Simulation summary

defect complex of C_O and F near the interface of amorphous SiO2 on amorphous InGaZnO4, 5.4 Å from interface 1 on the amorphous InGaZnO4 side / HISS (remark: one site in one model; a metastable level in HSE06; includes a wider rearrangement of the stack; an unsure charge correction; the same calculation in HSE06 missed its lab check) / transition level above valence band of amorphous InGaZnO4 (+4/+3) 1.13 eV